First-principles data

At the r²SCAN level, BaAg$_2$In$_2$ [Pnma] shows a per-atom electron population of the occupied In(5p) states of 2.5 and a mean energy of the filled indium 5p states measured from the Fermi level of -2.18 eV. At the r²SCAN level, RhPt3 [Cmmm] shows a per-atom electron population of the occupied Rh(4d) states of 8.2, a mean energy of the filled rhodium 4d states measured from the Fermi level of -2.60 eV, a per-atom electron population of the occupied Pt(5d) states of 8.9 and a mean energy of the filled platinum 5d states measured from the Fermi level of -3.61 eV.